Zr3NbFe8 [R3m, No. 160] / r2SCAN meta-GGA / net magnetic moment 1.22 μB/atom
Hf3Nb4Pt [P4/mmm, No. 123] / r2SCAN meta-GGA / net magnetic moment 0.00 μB/atom
Ca7ZnTi8O24 [R3, No. 146] / r2SCAN meta-GGA / net magnetic moment 0.00 μB/atom
KSrSb2O6 [Fm-3m, No. 225] / r2SCAN meta-GGA / net magnetic moment 0.00 μB/atom
BiCdO2I [Cmc21, No. 36] / r2SCAN+rVV10 / net magnetic moment 0.00 μB/atom
spinel cadmium aluminum selenide / r2SCAN meta-GGA / net magnetic moment 0.00 μB/atom
Mg4Al4Si3 [Immm, No. 71] / DFT (PBEsol) / net magnetic moment 0.00 μB/atom
ordered Ba0.5Sr0.5Sn3 [P-6m2, No. 187] / r2SCAN meta-GGA / net magnetic moment 0.00 μB/atom
Sr2PtN [Cmcm] / rev-vdW-DF2 (remark: the magnetic order is undecided) / net magnetic moment 0.00 μB/atom
CdS [R3m] / HSE06+D3 / net magnetic moment 0.00 μB/atom
SrZnSi [P63/mmc, No. 194] / HSE06 hybrid DFT / net magnetic moment 0.00 μB/atom
La3AgGeSe7 [P63] / r2SCAN meta-GGA / net magnetic moment 0.00 μB/atom
tetragonal Na3SbS4 [P-421c] / r2SCAN+rVV10 / net magnetic moment 0.00 μB/atom
NbWNO7 [Imm2] / r2SCAN meta-GGA / net magnetic moment 0.00 μB/atom
NaBa3S3Br [R3m, No. 160] / r2SCAN meta-GGA / net magnetic moment 0.00 μB/atom
Ti2CClF [P3m1] / r2SCAN+rVV10 / net magnetic moment 0.00 μB/atom
K2SeS2 [Cmc21, No. 36] / r2SCAN+rVV10 / net magnetic moment 0.00 μB/atom
LiGe2P2 [R-3m, No. 166] / r2SCAN+rVV10 / net magnetic moment 0.00 μB/atom
Li4MgSb2 [R3m, No. 160] / r2SCAN meta-GGA / net magnetic moment 0.00 μB/atom
Th2C2N [C2/m, No. 12] / r2SCAN meta-GGA / net magnetic moment 0.00 μB/atom
BaRuRhN [Pmmm, No. 47] / r2SCAN meta-GGA / net magnetic moment 0.00 μB/atom
Nb3AuB4 [P-6m2, No. 187] / r2SCAN meta-GGA / net magnetic moment 0.00 μB/atom
C15 LaRu2 / r2SCAN meta-GGA (remark: the magnetic order is undecided) / net magnetic moment 0.10 μB/atom
Tl3SeCl [Pnma, No. 62] / r2SCAN+rVV10 / net magnetic moment 0.00 μB/atom